Simulation summary

## WRu2Ga (space group #123)
PBEsol results
E_f: -0.2 eV/atom